{"compound": "R-3m Pt3Te4 (0001) grown on P21/c HfO2 (10-1)", "method": "r2SCAN+rVV10", "shortest nearest-neighbour distance across the interface [Å]": 2.74, "interface dipole (ID) [eV]": -0.410}
{"compound": "Fd-3m Ge (110)/Pm-3m SrZrO3 (100), fit 4", "method": "r2SCAN+rVV10 with HSE06 band edges", "E_v(film) - E_v(substrate) [eV]": 3.06, "E_c(film) - E_c(substrate) [eV]": -1.12}